DFT results

crystal; space group; theory; C_abs/V of a small sphere in water (400–700 nm) [μm²/μm³]; C_abs/V of a small sphere in water (700–1350 nm) [μm²/μm³]
CaThH₄; P4/mmm, No. 123; r²SCAN; 31; 22
Ba₂RhHfO₆; Fm3̄m, No. 225; r²SCAN; 3.6; 0.91
Zn₁₁InGa; C2/m, No. 12; r²SCAN; 4.6; 1.3
Ca₆Au₅As; Immm, No. 71; r²SCAN; 29; 7.7
alpha-TiCr₂; -; r²SCAN; 9.4; 2.4
ZrCu7In5; Imm2; r²SCAN; 13; 4.6
YCu3; Pmmn; r²SCAN; 26; 3.5
Cu₄AuGa; Pmmn, No. 59; r²SCAN; 24; 1.5
FeNiRuGe; F4̄3m, No. 216; r²SCAN; 11; 6.5
Ti₂NiGa₂; P4/mbm, No. 127; r²SCAN; 13; 4.2
YAu₂Sn; P6₃/mmc, No. 194; r²SCAN; 15; 7.6
ZrCuSn; P6₃/mmc, No. 194; r²SCAN; 13; 5.0